First-principles data

crystal, case, functional, remark, result
PF3 on the Al/Ni-terminated (110) surface of NiAl, -, r2SCAN+rVV10//rev-vdW-DF2, the same calculation in rev-vdW-DF2 missed its lab check, "adsorption energy, with more negative values meaning stronger binding -1.39 eV; E_f [HF(g)/PH3(g)/H2(g) reference] -2.78 eV"
single Na impurity in carbon-doped silicon oxide (SiCOH) with 25% CH2 bridging, E_F = (E_VBM + E_CBM)/2, HSE06 on r2SCAN geometries, not checked against measurements; the glass is a bond-switching model, equilibrium charge state 1 e